Compound  Symmetry  System  Method  Result
O3SbSc  R3m, #160  -  r2SCAN  median energy of optical excitations 7.399 eV
MoNb2Se8W  Pmm2, #25  ε_[100] = +0.75%, uniaxial  r²SCAN+D3(BJ)  calculated energy gap 0.00 eV
TaCoNiAl  F-43m  -  PET-OMat-S (machine-learned potential)  incompressibility 196 GPa
InN6Y5  P2/m, #10  -  PBEsol  electron band mass 0.22 m_e